formula & space group & system & functional & calculated bandgap energy [eV] \\
\hline
ordered Mg$_{0.5}$Zn$_{0.5}$Se & P3m1, no. 156 & (11$\bar{2}$0) surface plane, 6.1 Å film & HSE06@PBE & 3.5 \\
InGa2Al2As5 & Cm & - & HSE06@PBE & 1.2 \\